Within rev-vdW-DF2, the reaction SiFI2* → SiI2* + F* on Si/Ti-terminated Ti5Si3(0001) (remark: the saddle has no imaginary mode on a rigid slab; the program warned about an electronic state; the barrier may be too low, as DFT didn't follow the whole path) is found to have a F-Si separation at the saddle point for the dissociating bond of 2.87 angstrom, a net Bader charge of the adsorbate at the transition state of -1.35 e and a ΔE_ZPE‡ for the forward reaction of -0.02 eV.